Q: What does PET-MAD-S 1.6 (machine-learned potential) give for Pb1 Pd1 Sr4 (Pmn2₁) (uniaxial strain ∥ [010]: -3.6%)?
A: The atomic volume is 35.4 Å³ per atom.

Q: What does rev-vdW-DF2 give for Au1 Ge2 Sb1 Te5 (P3m1) (ε_biax = +2% in the (0001) plane)?
A: The atomic volume is 28.0 Å³ per atom.

Task: estimate the PBE result for Mo3 S8 W1 (Imm2) (uniaxial strain ∥ [001]: +0.75%) (remark: doubtful).
Answer: electron effective mass 0.59 m_0

Task: estimate the LDA result for CdZn5S3Se3 (Cm).
Answer: electron effective mass 0.12 m_0